Computed values

| compound | symmetry | case | functional | result |
|---|---|---|---|---|
| Pb2ZrTiO6 | Pm | neutral O vacancy (next to 2 Zr), 30-atom cell | B3LYP | computed largest Eg near the Fermi energy 1.776 eV; computed gap between the highest occupied and lowest unoccupied levels 1.768 eV |
| chalcopyrite ZnSiP2 | I-42d | neutral Zn-site vacancy, 32-atom supercell | LDA | average outward displacement of the defect's nearest neighbors -0.150 Å; maximum change in position of a host atom 0.160 Å |
| CdSb (001) surface | Pbca | slab thickness = 8.7 Å | r2SCAN | CBM depth below vacuum 3.71 eV |
| Bi3SbSe3Te3 | Pm | 2D sheet, 2L | PBE+D3(BJ) | avg. NN distance rNN 2.933 Å; out-of-plane distance between the outermost atoms 17.32 Å; average layer spacing d_avg 9.837 Å |